First-principles data

At the DFT-LDA level, monoclinic TeCl [C2/m] shows a max. Γ phonon freq. (computed cell) of 275.5 cm^-1. At the HSE level, orthorhombic ScLaO₃ shows a max. Γ phonon freq. (computed cell) of 673.3 cm^-1. According to SevenNet-l3i5 (machine-learned potential), triclinic NiRuWNb [P-1] has a max. Γ phonon freq. (computed cell) of 199.2 cm^-1. At the HSE06+D3 level, orthorhombic ScSeCl [Pmmn] shows a max. Γ phonon freq. (computed cell) of 328.0 cm^-1.